Computed values

## Ba₄Zn₆AlTlSn₈ [I-42m, No. 121]
PET-OMat-S (machine-learned potential) results
remark: without LO-TO splitting
top optical phonon: 238 cm-1

## TlCu₂InCl₆ [R-3, No. 148], -2.25% uniaxial strain along [11-20]
hybrid DFT (HSE06) results
volume: 28.5 Å³/atom